Task: estimate the r²SCAN+rVV10 result for As4 Ba2 Sr3 (P21/c, monoclinic).
Answer: E above hull 0.0 meV atom⁻¹, crystal binding energy relative to isolated atoms 3.88 eV per atom and density ρ 4.94 g cm⁻³

Q: What does r2SCAN give for Ag1 Cu4 Zn8 (I4/mmm, tetragonal)?
A: The bare intraband plasma frequency ħω_p is 5.72 eV, the minimum unscreened plasma energy over polarizations is 5.59 eV, the lowest plasmon frequency is 12.54 eV, the Q_LSP (−ε′/ε″) at 633 nm is 0.79, the total solar absorptance of an opaque surface is 25 % and the fraction of daylight transmitted by a 10-nm-thick film is 15 %.

Q: What does r2SCAN give for Al1 Hf4 In5 (P4/m, tetragonal)?
A: The DOS(E_F) is 0.47 per eV per atom.

Task: estimate the r2SCAN result for Al2 Au1 Ba1 Si1 (I4mm, tetragonal).
Answer: shortest Au–Al distance 2.58 Å, shortest Au–Si distance 2.67 Å and shortest Ba–Si distance 3.33 Å